Computed values

* amorphous Si3N4, surface groups: 4.3 NH2/nm² + 4.3 NH/nm², reaction N-H* + HfCp2Me2 → N-Hf(C5H5)2Me* + CH4 (HfCp2Me2 = bis(cyclopentadienyl)dimethylhafnium) at a full inhibitor layer of acetylacetone (enol) (bound by Hacac + NH2* → C5H7O2* + NH3; 3.4 per nm²), less one molecule per cell,, simulation cell cross-section 1.16 nm²: r2SCAN+rVV10 (remark: one patch of a glass that a learned potential made; the slab has a lower form) Bader charge of the reacting N atom at the transition state -1.79 e, Bader charge of the reacting H atom at the transition state 0.37 e, Bader charge of the reacting Hf atom at the transition state 2.21 e, Bader charge of the reacting C atom at the transition state -0.43 e